DFT results

At the HSE06 level, an interstitial Mg atom in silicon-I (charge +1, spin 1/2, about Td symmetry, nucleus: Si with 4 Si at 2.34 to 2.35 Å, 4.84 Å from the atom with the most spin, mean of 4 alike) (remark: probably depends on the cell's size; sensitive to the k-mesh; the isotropic part lacks core polarization) shows an A_iso(²⁹Si) of -62.5 MHz and a ²⁹Si anisotropic hyperfine parameter b (with A∥ = a + 2b) of -2.16 MHz.
At the DD-PBE0 on HSE06 geometries level, Os incorporated on the Si sublattice in 4H-silicon carbide (4H polytype, charge +1, spin 1/2, on the quasi-cubic site of Si, about Cs symmetry, nucleus: Si with 4 C at 1.87 to 1.90 Å, 3.14 Å from the atom with the most spin, mean of 2 alike) (remark: the isotropic part lacks core polarization) shows an A_iso(²⁹Si) of -24.9 MHz and a ²⁹Si anisotropic hyperfine parameter b (with A∥ = a + 2b) of -3.45 MHz.